Simulation summary

Formula & Case & Functional & Remark & ⟨Ti–X⟩ bond length [Å] & Minimum bond length around Ti [Å] & Ti effective coordination number & Maximum titanium offset with respect to its site in the ideal structure [Å] & ⟨Dy–X⟩ bond length [Å] & Minimum bond length around Dy [Å] \\
\hline
(Dy, H) co-doped rutile TiO2 (1 Ti-site Dy and 1 interstitial H in 16 f.u.) & space group P1, fully optimized lattice, most stable atomic arrangement found & r2SCAN+rVV10 & not checked against measurements; the rutile cell can't hold a distortion that may lower it & 1.951 & 1.847 & 5.8 & 0.22 & 2.194 & 2.171 \\